First-principles data

## trigonal B3 I1 Li1 N3 (space group P3)
rev-vdW-DF2 results
volume: 14.9 Å³ per atom